With r2SCAN+rVV10, we obtain for the (100) surface plane of LiIr₄Bi₁₂ (#204) a surface energy σ of 0.86 J m-2.